Computed values

formula & symmetry & case & functional & remark & result \\
\hline
diamond cubic Si & - & C–Ge complex ($\mathrm{C_{i}}$–$\mathrm{Ge_{Si}}$), defect charge -1, Cs point symmetry & RPBE at r2SCAN's lattice & - & C–Si separation averaged over 3 neighbours of the defect's carbon atom (64-site supercell, single-k-point sampling) 1.793 Å \\
5-atom platinum cluster on the (111) surface of silver & - & before reaction with the surface & r2SCAN+rVV10 & this method missed its lab check; a larger cell may hold a lower, longer shape; rests on an intact structure that is metastable against reacting with the surface & energy of the heaped or upright form less the flat-lying form 0.98 eV \\
nitrogen interstitial solute in the (103)[010] symmetric tilt grain boundary of WSi$_{2}$ with the C11b structure & - & Γ = 1/1.00 atoms/nm² & RPBE & not checked against measurements & Rice-Wang strengthening energy per solute atom (positive = strengthening, negative = embrittling), solute left at its as-cleaved site -2.83 eV \\
adlayer of acac on Al-terminated RuAl(100) & - & 1.07 nm² cell, acac: acetylacetonate & rev-vdW-DF2 & not checked against measurements; a forced packing, past saturation & adlayer energy of formation normalized per adsorbate, 5.6 adsorbates per nm², reference gases CH$_{4}$, H$_{2}$O and H$_{2}$ 4.24 eV \\
wurtzite GaN & P63mc & vacancy of Ga, net spin 1 μB at charge -2 and 0 μB at charge -3 & r2SCAN & such barriers missed their lab check, and real ones can be far lower & electron capture barrier E$_{b}$ (classical, CCD, initial charge state q = -2) 0.01 eV; Marcus barrier for conduction-band electron capture by the -2 charge state 0.03 eV; Marcus barrier for hole capture in charge state -3 1.09 eV \\
zinc-blende InP & - & O interstitial ($\mathrm{O_{i}}$), uncharged defects, concentration 1×10^20 cm^-3 & HSE06 (partly with r2SCAN force constants) + T-matrix and Boltzmann transport & the same calculation in r2SCAN missed its lab check; rough, as an atom is too loosely held to be harmonic & phonon thermal conductivity at 300 K including only the defect's force-constant perturbation and not its mass 27.9 W m⁻¹ K⁻¹ \\
bare Cu(111) & - & reaction [C2H5O]* + MoO2Cl2 → Cl* + [C2H5O]MoO2Cl at a full inhibitor layer of ethanol (bound by EtOH → C2H5O* + ½ H2; 4.7 per nm²), 1.48 nm² cell, gas at 10 Pa & transition-state theory on optB88-vdW//r2SCAN+rVV10 & not checked against measurements; a higher saddle may lie on the way; with estimated vibrations & Arrhenius activation energy for reaction from the adsorbed state (400 °C) 0.68 eV; lg(k/s⁻¹) for the reaction starting from the adsorbed state, 400 °C 8.1; log10 of the back-reaction rate constant in s⁻¹ at 400 °C 10.8; base-10 logarithm of the reactive sticking coefficient, 400 °C 0.0 \\
amorphous indium gallium zinc oxide with an atomic ratio of In:Ga:Zn = 1:3:2 & - & Ga atom (neighbours O at 1.80, 1.83 and 1.88 Å; H at 1.63 Å; nearest metal Ga at 3.05 Å; 1.63 Å from the defect) at an O vacancy holding two H (charge 0; as two H on metals; the missing O was bonded to 2 Ga and 1 Zn; nearest metals Ga at 1.9 Å, Ga at 2.0 Å, Zn at 2.2 Å, Ga at 3.1 Å and Ga at 3.2 Å) & r2SCAN & such values missed their lab check; a learned potential made the glass & nuclear quadrupole coupling constant C_Q of ⁷¹Ga 24.8 MHz; quadrupolar asymmetry parameter η$_{Q}$ 0.36 \\